Computed values

Task: estimate the the bands' velocities (r²SCAN, with PBEsol's spin-orbit correction) result for Hf<sub>3</sub>Tc<sub>2</sub>Tl (#123).
Answer: Drude plasma frequency calculated with r2SCAN 3.72 eV

Q: What does r2SCAN meta-GGA give for Sc<sub>5</sub>Se<sub>2</sub> (#15)?
A: The Drude plasma frequency calculated with r2SCAN is 1.61 eV, the r2SCAN resistivity of a square wire of width 8 nm at 300 K is 276.1 uOhm cm, the ρ<sub>ph</sub>(77 K) from Ziman's formula with r2SCAN is 45.24 uOhm cm, the τ<sub>Drude</sub> (300 K, r2SCAN) is 6.8 fs, the r2SCAN phonon-limited TCR at 300 K is 0.360 % per K and the resistivity anisotropy ρ<sub>max</sub>/ρ<sub>min</sub> is 1.88.

Task: estimate the r2SCAN meta-GGA result for Li<sub>4</sub>MgGa (#191).
Answer: Drude plasma frequency calculated with r2SCAN 5.37 eV, r2SCAN resistivity of a square wire of width 8 nm at 300 K 27.4 uOhm cm, ρ<sub>ph</sub>(77 K) from Ziman's formula with r2SCAN 2.27 uOhm cm, τ<sub>Drude</sub> (300 K, r2SCAN) 10.2 fs, r2SCAN phonon-limited TCR at 300 K 0.382 % per K and resistivity anisotropy ρ<sub>max</sub>/ρ<sub>min</sub> (r2SCAN) 1.44

Task: estimate the r2SCAN meta-GGA result for Ca<sub>2</sub>Tl<sub>2</sub>N (#164).
Answer: Drude plasma frequency calculated with r2SCAN 3.48 eV, r2SCAN resistivity of a square wire of width 8 nm at 300 K 65.6 uOhm cm, phonon-limited electrical resistivity at 77 K from the Ziman formula 18.28 uOhm cm, τ<sub>Drude</sub> (300 K, r2SCAN) 5.2 fs, r2SCAN phonon-limited TCR at 300 K 0.339 % per K and resistivity anisotropy ρ<sub>max</sub>/ρ<sub>min</sub> (r2SCAN) 202.44